Crystal  Case  Theory  Remark  Result
silicon vacancy close to the Si(001)/HfSiO4 interface  Si region, 4.6 Å from its upper (001) boundary with HfSiO4 (interface no. 1), 4 Si in the site's first coordination shell  hybrid DFT (HSE06)  one site in one model  M_tot (spin) for charge state 0 0.00 μ_B; R_min(Si-Si) across the vacancy (charge 0) 2.69 Å
atomic S on the Mo/Si-terminated tetragonal MoSi2(110) surface  most favorable site, 1.9 S atoms nm⁻²  rev-vdW-DF2  -  S vib. freq. (fixed host, min. of 3 modes) 91 cm^-1; wavenumber ν̃ of the second highest of three localised sulfur vibrations in a static lattice 203 cm^-1; largest of the three sulfur vibration frequencies in the rigid-lattice approximation 330 cm^-1